Computed values

Q: What does r2SCAN give for neutral Pd on the Au site in Ba₂Pd₆AuB (space group No. 166) (40-atom cell, from the pure elements) (remark: doubtful)?
A: The formation energy is 0.67 eV.

Q: What does SCAN+rVV10 give for a neutral Br vacancy defect (site 2 of 2) in Na₂CdSnBr₆ (space group No. 146) (30-atom cell, from the pure elements) (remark: doubtful: it includes the strain energy of another functional's geometry)?
A: The formation energy is 3.22 eV.

Q: What does AM05 give for a (112̄0)-oriented slab of KPtF₆ (about 7 Å thick, with Cl for the outermost F) (remark: doubtful: the average over energy may be far from the value at the Fermi level itself, and can even change the other way)?
A: The mean density of states in a window of roughly ±0.2 eV centred on E_F is 0.702 states/eV per atom.

Task: estimate the r²SCAN+SOC result for the (110) surface of BaSrPt (space group F-43m) (5.3 Å film) (remark: doubtful: it includes the strain energy of another functional's geometry).
Answer: γ_surf 0.49 J/m²

Q: What does rVV10 give for Cl substituting for S (site 3 of 4) in Sn5S8Se2 (space group P-3m1) (1 in 24) (remark: doubtful)?
A: The substitution energy E_sub is -0.47 eV.

Task: estimate the PBEsol result for a neutral Se vacancy defect (4-fold site) in Ag₄Sn₃Se₈ (space group No. 166) (30-atom cell).
Answer: mean density of states in a window of roughly ±0.4 eV centred on E_F 0.406 states/eV per atom

Q: What does MS-B86bl give for neutral Ag on the Hf site in AgInHfS₄ (space group No. 74) (56-atom cell, from the pure elements) (remark: doubtful: it includes the strain energy of another functional's geometry)?
A: The formation energy is 6.22 eV.

Q: What does r2SCAN give for a substitutional Ga impurity at the In site (next to 4 In and 8 Ti) in Ti₅In₃ (space group No. 65) (1 in 12)?
A: The lattice parameter a is 8.355 angstrom, the b lattice parameter is 8.480 angstrom, the unit-cell parameter c is 4.148 angstrom, the doped-site bond distance d_avg, averaged over the 12 nearest neighbours is 2.951 angstrom and the atomic volume change ΔΩ/Ω_0 is -1.139 %.

Task: estimate the HISS result for a two-dimensional crystal of SnSSe (space group No. 15) (1 layer).
Answer: electron affinity 5.04 eV

Task: estimate the HSE06 result for a BeOsSi(110) slab (space group No. 107) (10.5 Å film).
Answer: theoretical E_gap 0.00 eV

Task: estimate the HSE06 result for MgBiO₃ (space group No. 148).
Answer: theoretical minimum direct band gap 2.385 eV and hole effective mass (harmonic mean over directions) 1.577 mₑ

Q: What does r²SCAN+rVV10 give for TaPt₂Ni (space group No. 59)?
A: The formation energy is -0.70 eV/atom.

Q: What does optPBE-vdW give for a substitutional Br impurity at the Se site in CdZn₄S₄Se (space group No. 119) (1 in 5) (remark: doubtful: it includes the strain energy of another functional's geometry)?
A: The substitution energy E_sub is 0.85 eV.

Task: estimate the rSCAN result for a two-dimensional crystal of GaAlSe₂.
Answer: theoretical largest energy gap near the Fermi level 2.342 eV and theoretical occupied-unoccupied gap 2.342 eV

Task: estimate the PBEsol result for Sr₅Nb₃VO₁₅ (space group No. 156) (remark: doubtful: the cell and its end members may not have kept one structure).
Answer: Sr₅Nb₄O₁₅–Sr₅V₄O₁₅ mixing energy (P3̄m1 endmembers as reference) -6.83 meV/atom

Task: estimate the HSE06 result for Mg2TeS (space group Cm).
Answer: elastic Debye temperature θ_D 249.2 K

Task: estimate the LDA result for a SrIn₈(100) slab (space group No. 139) (19.6 Å film) (remark: doubtful: the cells may differ in a second way, such as a distortion that only some of them made, so their differences needn't come from the stated change).
Answer: work function 3.92 eV

Task: estimate the r²SCAN+rVV10 result for As substituting for Si in Co2AlSi2 (space group P-3m1) (1 in 18).
Answer: substitution energy E_sub 1.02 eV

Q: What does LDA give for neutral In on the Ag site in AgCuIn₄ (space group No. 66) (36-atom cell)?
A: The mean density of states in a window of roughly ±0.4 eV centred on E_F is 0.377 states/eV per atom.

Task: estimate the r²SCAN+SOC result for the (100) surface of TaRu2Ge (space group I4/mmm) (6.2 Å film).
Answer: work function 4.51 eV

Q: What does PET-OMat-S (machine-learned potential) give for the (110) surface of Mg2Au3Bi (space group P4/mmm) (7.1 Å film)?
A: The γ_surf is 0.59 J/m².

Q: What does r2SCAN give for a Ba₂SrSeO₆(110) slab (space group No. 225) (8.8 Å film)?
A: The theoretical E_gap is 2.14 eV.

Task: estimate the DD-RSH-CAM result for a neutral Se vacancy (site 3 of 3) in WMo3Se6Te2 (space group P-6m2) (36-atom cell).
Answer: theoretical largest energy gap near the Fermi level 0.529 eV and theoretical occupied-unoccupied gap 0.529 eV

Q: What does PBEsol give for Ag3VSe4 (space group P-43m)?
A: The hole effective mass (harmonic mean over directions) is 0.564 mₑ and the largest normal-mode wavenumber at the simulation cell's Brillouin-zone center is 303.0 cm-1.

Q: What does HSE06+D3(BJ) give for a sheet of Mo2SeTe3 (space group Pm) (1 layer) (remark: doubtful: it includes the strain energy of another functional's geometry)?
A: The formation energy is -0.21 eV/atom.

Task: estimate the r²SCAN+D3(BJ)-ATM result for Ba₂TiSe₄ (space group No. 11).
Answer: theoretical largest energy gap near the Fermi level 2.203 eV and theoretical occupied-unoccupied gap 2.203 eV

Q: What does LDA give for an Ag₄Cu(110) slab (space group No. 123) (4.0 Å film)?
A: The work function is 4.74 eV.

Task: estimate the HSE06 result for La2ScTiO6 (space group P21/c).
Answer: magnetization M 0.10 μB per atom

Q: What does rVV10 give for a neutral S vacancy defect (site 2 of 3) in WMo₃S₆Se₂ (space group No. 44) (24-atom cell, from the pure elements)?
A: The formation energy is 3.07 eV.

Task: estimate the PBEsol result for Nb6WPt (space group I4/mmm).
Answer: formation energy -0.16 eV/atom

Q: What does PBEsol give for Mg4ZnSe5 (space group I-4m2)?
A: The formation energy is -1.10 eV/atom.

Q: What does r2SCAN give for a C40 CrSi₂(0001) slab (space group No. 180) (10.5 Å film)?
A: The work function is 4.21 eV.
As measured, CrSi2 (P6222) has a work function of 3.9 eV (approximate mid-value of reported values).